Calculated properties

monoclinic SSeSn (P2/m, #10), two-dimensional structure, 1L
functional: LDA
ionization energy: 6.23 eV

cubic Nb-Mo-Cr compound NbMoCr4 (F-43m, #216), W incorporated on the Mo sublattice (W_Mo), 1 out of 4
functional: HSE06
remark: doubtful: it includes the strain energy of another functional's geometry
substitution energy: -0.18 eV

YSI (Pmmn), sheet, 2 layers
functional: LDA
mean electron mass: 0.53 m_e

trigonal Pt5SSe4Te5 (P3m1, #156)
functional: HISS
density of states within about 0.4 eV of the Fermi level: 0.260 states/eV per atom

(100)-oriented tetragonal copper indium aluminum telluride Cu2InAlTe4 surface (I-4, #82), 15.2 Å thick layer
functional: HSE06
mean distance to the nearest neighbour: 2.624 Å
distance between the film's outermost nuclei: 15.17 Å
shortest distance between two atoms: 2.529 Å

tetragonal La-Sc-Pt compound La2ScPt2 (P4/mbm, #127), Co incorporated on the Pt sublattice (Co_Pt), 1 out of 12
functional: MACE-MPA-0 (machine-learned potential)
substitution energy: 2.33 eV

monoclinic indium gallium selenide InGa3Se4 (Cm, #8)
functional: HSE06+D3
lattice constant a: 33.85 Å
lattice constant b: 3.817 Å
lattice constant c: 6.626 Å
density: 5.059 g/cm³
mean distance to the nearest neighbour: 2.477 Å
β of the conventional cell: 101.1 °

kyanite (Al2SiO5) (P-1), Mn substituting for Al (site 4 of 4), 1 in 8
functional: optB88-vdW
net spin moment of the cell: 4 μB
largest spin moment on one atom: 3.521 μB